Simulation summary

AM05 gives CsRbKIrBr6 [F-43m] (remark: doubtful: the cell and its end members may not have kept one structure) a mixing energy relative to Cs2KIrBr6 and Rb2KIrBr6 in the Fm-3m structure of 0.274 meV/atom.